Simulation summary

r2SCAN+rVV10 predicts that CeIIr [P-3m1, trigonal] has an absolute local spin moment on Ce including SOC of 0.97 μB. DFT (r2SCAN) gives CrIrMnTi [F-43m, cubic] an absolute local spin moment on Ti including SOC of 0.45 μB, an absolute local spin moment on Cr including SOC of 2.64 μB, an absolute local spin moment on Mn including SOC of 3.83 μB, an absolute local spin moment on Ir including SOC of 0.27 μB and a net μ_spin (SOC) of 1.98 μB per formula unit.